Computed values

Ni₄Au₂Si₇, slab model of the (001) surface, slab thickness of about 8 Å
functional: HSE06
average DOS within approximately ±0.2 eV of the Fermi level: 0.349 states/eV per atom